First-principles data

We ran HSE06@PBE on a (1 1 0)-oriented surface of zinc blende AlAs (film 16.1 angstroms in thickness) and found that its electron affinity is 4.03 eV. In the lab, AlAs (F-43m) shows an electron affinity of 3.5 eV (300 K).